Calculated properties

MACE-MPA-0 (machine-learned potential) run on MgPb2SnS4 (space group P2/m) finished: ΔHf = -0.67 eV per atom
RPA@PBEsol run on cubic intermetallic MoRu (space group No. 221) (remark: doubtful: it includes the strain energy of another functional's geometry) finished: ΔHf = 0.32 eV per atom
PET-MAD-S 1.6 (machine-learned potential) run on rhombohedral intermetallic La4Sc (space group No. 166), at 0.5 GPa (remark: without LO-TO splitting) finished: top zone-centre optical mode = 127 cm⁻¹
DFT-HSE06 run on Al3Pt (space group Pm-3m) (remark: without LO-TO splitting) finished: top zone-centre optical mode = 347 cm⁻¹